| formula | space group | case | theory | result | measured |
|---|---|---|---|---|---|
| (11-20) trigonal TaVC surface | P3m1 | 4.5 Å thick film | PBEsol | surface energy γ 3.61 J/m2 | - |
| (100) monoclinic In2O3 surface | C2/m | 11.6 Å thick film | PBEsol | calculated energy gap 0.73 eV | bulk In2O3 (cubic, Ia-3): band gap 2.8 eV (direct) |
| monoclinic GaAlO3 | Cm | - | PBE | average distance between Al and its 4 nearest neighbours 1.862 Å | - |
| Hg4TeS3 | P-43m | - | LDA | calculated energy gap 0.00 eV | - |
| GaVC2 | R3m | Hf substituting for V, 1 in 7 | PBE | energy of substitution -0.02 eV | - |
| MoC | - | (10-10) surface slab, ~8 Å thick, outermost C replaced by P | RPBE | mean density of states in a window of roughly ±0.2 eV centred on E_F 0.652 states/eV per atom | - |
| ZnAl3C3 | R3m | Cd substituting for Zn, 25% Cd | PBEsol | cell parameter a 3.386 Å; lattice constant c 25.20 Å; average bond length at the dopant site (4 nearest neighbors) 2.305 Å; per-atom volume change ΔV/V_0 2.233 % | - |
| InTe | P63/mmc | sheet, 1 layer | PBE+D3 | E_vac − E_VBM 5.39 eV | - |
| monoclinic RbNaH2O2 | Pm | - | LDA | calculated maximum gap around the Fermi energy 2.417 eV; calculated energy separation between the highest filled and lowest empty states 2.417 eV | - |
| Hf3TiSe8 | - | neutral Se-on-Hf antisite in a sheet, 36-atom cell | HSE06 | calculated maximum gap around the Fermi energy 1.126 eV; calculated energy separation between the highest filled and lowest empty states 1.126 eV | - |
| rhombohedral LaAlO3 | R-3c | - | PW91 | CBM effective mass 0.89 m_e | - |
| tetragonal Sr2TiSnO6 | P4/mmm | - | HSE06 | calculated energy gap 4.41 eV | - |